Formula & Symmetry & Case & Functional & Remark & Result \\
\hline
InGaSiS$_{4}$ & I$\bar{4}$ & - & DFT (r2SCAN) & - & net magnetic moment μ 0.00 Bohr magnetons per atom \\
PtZn & Pm$\bar{3}$m & no spin & DFT (r2SCAN) & - & density ρ 15.30 g/cm^3; E$_{coh}$ 4.15 eV atom⁻¹; electronic DOS g(E$_{F}$) 0.463 per eV per atom \\
AgBiSe$_{2}$ & P$\bar{3}$m1 & - & DFT (r2SCAN) & - & ion-clamped dielectric constant (r²SCAN) 17.73 \\
Rb2PdH4 & P42/mnm & - & hybrid DFT (HSE06) & - & E$_{f}$ -0.35 eV atom⁻¹ \\
Sc3CNF2 & P21/m & - & r²SCAN+rVV10 & - & Debye velocity v$_{D}$ 3.44 km s⁻¹; fastest elastic wave speed in any crystal direction 9.00 km s⁻¹; minimum sound velocity over all directions 2.14 km s⁻¹; longitudinal acoustic impedance of the polycrystalline aggregate 23.4 MRayl; Cahill minimum thermal conductivity κ$_{min}$ at 300 K 1.17 W/mK \\
ThRhAl & P-62m & - & DFT (r2SCAN) & - & density ρ 9.76 g/cm^3; formation energy with respect to competing phases -63 meV atom⁻¹; E$_{coh}$ 5.94 eV atom⁻¹; electronic DOS g(E$_{F}$) 0.55 per eV per atom \\
MnNi6CuH2 & Fm-3m & transition: Curie & PBE force theorem, Monte Carlo & - & T$_{C}$ from force-theorem J$_{ij}$ 259 K \\
In2TiBr6 & Fm-3m & - & r²SCAN+rVV10 & - & density ρ 4.73 g/cm^3; E$_{coh}$ 3.20 eV atom⁻¹ \\
LiLuGe$_{2}$O$_{6}$ & P$\bar{3}$1c & gap: HSE06, wavelength: 589, thickness: 500 & r²SCAN with independent particles and HSE06's gap, where absorption reaches 1 per μm & by direct transitions alone, 0.22 eV above the indirect gap & photon energy at which the absorption coefficient reaches 1 μm⁻¹ 6.34 eV \\
MnCrO$_{5}$ & C2/c & - & r²SCAN+U & - & density ρ 3.54 g/cm^3; electronic DOS g(E$_{F}$) 0.174 per eV per atom \\
CsAuClF$_{2}$ & I4/mmm & - & DFT (r2SCAN) & - & density ρ 5.18 g/cm^3; formation energy with respect to competing phases 44 meV atom⁻¹; E$_{coh}$ 3.12 eV atom⁻¹ \\
Fe$_{3}$V$_{3}$O$_{10}$ & P1 & - & r²SCAN+U & - & net magnetic moment μ 0.00 Bohr magnetons per atom \\